ZrTi12Sn3O32 in C2, (21-1) surface
functional: r2SCAN meta-GGA
surface energy: 1.2 J/m2

TiB in Cmcm, no. 63, (010) face
functional: r2SCAN+rVV10
surface energy: 2.3 J/m2

Ba2CuS3 in Immm, no. 71, (110) face
functional: r2SCAN meta-GGA
surface energy: 0.5 J/m2

AsTeSe4 in C2/m, no. 12, (310) face
functional: r2SCAN+D3
remark: perhaps lowered by a distortion
surface energy: 0.2 J/m2

Nb5GaSb2 in I4/mcm, no. 140, (111) face
functional: r2SCAN meta-GGA
surface energy: 1.8 J/m2

Ti4N in Cmmm, (201) surface
functional: r2SCAN meta-GGA
surface energy: 2.1 J/m2

Mg4Mn5Te3O18 in P-1, (1-20) surface
functional: r2SCAN+U
surface energy: 1.1 J/m2

ZrMoO4 in P2/c, no. 13, (111) face
functional: r2SCAN meta-GGA
surface energy: 1.2 J/m2

Cd3UO6 in P21/c, (001) surface
functional: r2SCAN meta-GGA
surface energy: 1.0 J/m2

BaSrAuSi3 in Fmmm, no. 69, (110) face
functional: r2SCAN meta-GGA
surface energy: 0.8 J/m2

Pt6ZnSb in Fm-3m, no. 225, (311) face
functional: DFT (PBEsol)
surface energy: 1.8 J/m2

Sc6WO12 in R-3, no. 148, (0001) face
functional: r2SCAN meta-GGA
surface energy: 0.9 J/m2

GaAlSbAs in R3m, no. 160, (10-11) face
functional: r2SCAN+rVV10
surface energy: 0.9 J/m2

Pb7In16SnO40 in Fmm2, no. 42, (011) face
functional: r2SCAN meta-GGA
surface energy: 1.0 J/m2

SrCaTiNbO6 in F-43m, no. 216, (110) face
functional: r2SCAN+rVV10
surface energy: 1.5 J/m2

K2Si2O5 in C2/c, no. 15, (10-1) face
functional: r2SCAN meta-GGA
surface energy: 0.5 J/m2